The reaction Hf(OCH3)3* + F* + Si(CH3)3(OCH3)(g) → Hf(OCH3)4* + SiF(CH3)3(g) at a top Hf atom (originally bonded to 5 F and 1 O) on amorphous HfO2 with 6.7 F/nm² (cell area 1.19 nm²) was studied in r²SCAN+rVV10 (remark: not checked against measurements; one patch of a glass that a learned potential made; the surface is metastable, as it has a lower form), where its reaction energy of the ligand's uptake equals -0.22 eV.

Within ωB97M-V//r²SCAN+rVV10, the reaction Al* + DME(g) → Al(DME)* (DME = 1,2-dimethoxyethane) at a top Al atom (originally bonded to 3 O and 3 F) on fluorinated α-Al2O3(0001), θ(F) = 15.3 nm⁻² (cell area 1.37 nm²) (remark: not checked against measurements; a state may be metastable) is found to have a reaction energy of the ligand's uptake of 0.01 eV.